Crystal & Space group & Case & Method & Remark & Result & experiment \\
\hline
PtTe$_2$ & P6$_3$mc, #186 & - & RPA@r2SCAN & - & ΔE$_f$ -0.40 eV per atom & PtTe2 (P-3m1): formation enthalpy = -14 kcal/mol (298 K) \\
Ta$_4$VC$_4$ & I4/m, #87 & - & PBEsol & - & cell volume per atom 11.6 Å3/atom & - \\
GaBAs2 & R3m & - & PBEsol & doubtful: the gap is so narrow that the bands may be crossed or inverted & calculated bandgap 0.13 eV & - \\
Ta$_3$Nb$_3$Pt$_2$ & Pmm2, #25 & - & r2SCAN+SOC & - & ΔE$_f$ -0.47 eV per atom & - \\
Pb$_5$SnS$_5$Se & Pm, #6 & ε_[100] = -1%, uniaxial & HSE06 & - & calculated E$_g$^dir 0.463 eV & - \\
C$_4$HN$_5$ & P2$_1$/c, #14 & ε_[100] = +0.5%, uniaxial & r2SCAN+D3(BJ)-ATM & - & hole eff. mass (directional harmonic avg.) 5.665 mₑ; elastic strain energy 0.006 meV atom⁻¹; σ$_{uniaxial}$ (tensile > 0) 0.052 GPa & - \\
Mg3Sn2S3Te2 & R3m & - & AM05 & - & calculated bandgap 0.33 eV & - \\
Pd$_2$NiSn$_4$ & C2/m, #12 & - & r²SCAN & - & cell volume per atom 20.2 Å3/atom & - \\